DFT results

* triclinic Zr9VO20 (space group P1): r2SCAN+U bulk modulus 144 GPa
* monoclinic gallium tantalate (GaTaO4) (space group C2/m): r2SCAN bulk modulus 198 GPa